An O atom (neighbours Zn at 1.92 Å (which has 3 O), Zn at 2.07 Å (5 O), In at 2.15 Å (5 O), In at 2.18 Å (4 O); 2.98 Å from the defect) at interstitial H (charge -1; as H on metal; nearest metals In at 1.7 Å, Ga at 3.1 Å, Ga at 3.5 Å, Zn at 3.7 Å and Ga at 3.7 Å) in low-density amorphous InGaZnO4 (5.24 g/cm³) was studied in LAK ΔSCF on r²SCAN geometries (remark: not checked against measurements; a learned potential made the glass; usually not the lowest form at this charge; without the cell's charged background, about 0.2 eV higher per unit of positive charge), where its oxygen 1s core-level binding energy minus its mean value in the film without defects equals 0.22 eV.

MoOCl4 adsorbed on a full inhibitor layer of acetic acid (bound by AcOH + OH* → C2H3O2* + H2O; 3.4 per nm²) on amorphous SiO2 surface bearing 4.1 OH groups per nm² (cell footprint 1.45 nm²) was studied in transition-state theory on r²SCAN+rVV10 (remark: not checked against measurements; one patch of a glass that a learned potential made; the slab has a lower form; with estimated vibrations), where its activation energy of non-dissociative desorption at 400 °C (Arrhenius) equals 1.05 eV, its log10 of the desorption prefactor of the molecularly adsorbed species in s⁻¹ at 400 °C equals 18.1, its log10(k_des/s⁻¹) for molecular desorption at 250 °C equals 7.9, its log10(k_des/s⁻¹) for molecular desorption at 400 °C equals 10.2 and its log10(k_des/s⁻¹) for molecular desorption at 550 °C equals 11.6.